Computed values

We ran SevenNet-l3i5 (machine-learned potential) on Ti3Sn (Pm-3m) (+0.75% uniaxial strain along [001]) (remark: without LO-TO splitting) and found that its ω_max(Γ) is 187 cm⁻¹.